Calculations on the reaction O-H* + MoO2(acac)2 → O-MoO2(acac)* + Hacac (MoO2(acac)2 = bis(acetylacetonato)dioxomolybdenum) at a full inhibitor layer of acetic acid (bound by AcOH + OH* → C2H3O2* + H2O; 5.4 per nm²) on non-crystalline Al<sub>2</sub>O<sub>3</sub> with 7.2 surface OH groups per square nanometer (1.11 nm² periodic slab model) with r2SCAN+rVV10 (remark: one patch of a glass that a learned potential made; the inhibitors move aside, over an unknown barrier; the reference layer relaxed to a lower form; the slab has a lower form) yield a reacting H-O distance at the transition state (shorter of two) of 0.98 Å, a reacting H-O distance at the transition state (longer of two) of 1.65 Å, a reacting Mo-O distance at the transition state (shortest of 3) of 2.14 Å and a reacting Mo-O distance at the transition state (longest of 3) of 2.87 Å.
With r2SCAN+rVV10, we obtain for the reaction O-H* + Cu(dmap)2 → O-Cu(dmap)* + Hdmap (Cu(dmap)2 = bis(1-dimethylamino-2-propoxo)copper) at a full inhibitor layer of (dimethylamino)trimethylsilane (bound by SiMe3(NMe2) + H* → SiC3H9* + C2H7N; 2.8 per nm²) on non-crystalline SiO<sub>2</sub> with 4.1 surface OH groups per square nanometer (1.45 nm² periodic slab model) (remark: one patch of a glass that a learned potential made; the slab has a lower form) a reacting H-O distance at the transition state (shorter of two) of 1.08 Å, a reacting H-O distance at the transition state (longer of two) of 1.42 Å, a reacting Cu-O distance at the transition state (shorter of two) of 1.93 Å, a reacting Cu-O distance at the transition state (longer of two) of 2.33 Å and a reacting Cu-N distance at the transition state of 3.45 Å.
Calculations on the reaction Hf(NMe2)4 → C8H23HfN4* + H* (by C-H scission; Hf(NMe2)4 = tetrakis(dimethylamido)hafnium) at a full inhibitor layer of butanethiol (bound by BuSH + OH* → C4H9S* + H2O; 3.8 per nm²) on native-oxide model for ruthenium consisting of a disordered RuO<sub>2</sub> layer on Ru(0001) with 3.8 OH per square nanometre (1.57 nm² periodic slab model) with r2SCAN+rVV10 (remark: an unconfirmed saddle; its electronic state is in doubt; one patch of a glass that a learned potential made) yield a reacting H-O distance at the transition state of 1.22 Å, a reacting C-H distance at the transition state of 1.44 Å and a reacting C-Ru distance at the transition state of 3.45 Å.